{"compound": "TiHfS6", "space_group": "Pm, No. 6", "method": "r2SCAN+D3(BJ)", "crystallographic density D_x [g/cm^3]": 4.471, "mean nearest-neighbour (NN) spacing [Å]": 2.287, "cell length a [Å]": 5.044, "unit cell dimension b [Å]": 3.502, "length of lattice vector c [Å]": 8.876, "lattice angle β of the conventional cell [degrees]": 97.30}
{"compound": "full-Heusler AuBa2Sb", "system": "biaxially strained by +1.5% in the (001) plane", "method": "LDA", "calculated minimum vertical band gap [eV]": 0.778}
{"compound": "NbSn2", "space_group": "I4/mmm", "method": "PBEsol+DMFT", "largest screened d-shell local moment in the paramagnetic phase [μ_B]": 0.108, "maximum equal-time d-shell moment [μ_B]": 1.781, "quasiparticle mass renormalization": 1.111}
{"compound": "SrBaSi4", "space_group": "Immm, No. 71", "method": "HSE06", "calculated electronic band gap [eV]": 0.00}
{"compound": "BaLaAuS3", "space_group": "Cmcm", "system": "on the lattice of BaLaAgS3", "method": "DD-r2SCANH", "calculated minimum vertical band gap [eV]": 3.073}
{"compound": "YAg", "space_group": "P63/mmc", "method": "LDA", "lowest zone-center optical phonon frequency (negative if imaginary) [1/cm]": 100.4}
{"compound": "IrMn7", "space_group": "I4/mmm, No. 139", "method": "r²SCAN", "remark": "doubtful", "ΔE_f [eV/atom]": -0.19}
{"compound": "Cd2Pb2S3Se", "space_group": "R-3m, No. 166", "system": "strained +1.2% in shear between [1-100] and [0001]", "method": "GGA-PBEsol", "remark": "without LO-TO splitting", "highest-frequency Γ mode without LO–TO splitting [1/cm]": 243}
{"compound": "BeMgGe2As4", "space_group": "I-42m", "method": "GGA-PBEsol", "volume [Å³/atom]": 21.9}
{"compound": "Se2S", "space_group": "C2, No. 5", "method": "optPBE-vdW", "remark": "doubtful: it relaxed to a cell whose proportions differ from the given one's by over 8%", "lowest zone-center optical phonon frequency (negative if imaginary) [1/cm]": 104.9}
{"compound": "ZnLaSi", "space_group": "Pmmm, No. 47", "method": "GGA-PBEsol", "ΔE_f [eV/atom]": -0.65}
{"compound": "MgNi4Sb", "space_group": "C2/m, No. 12", "system": "at the lattice parameters of Ni4ZnSb", "method": "PBEsol+DMFT", "largest screened d-shell local moment in the paramagnetic phase [μ_B]": 0.103, "maximum equal-time d-shell moment [μ_B]": 0.934, "quasiparticle mass renormalization": 1.435}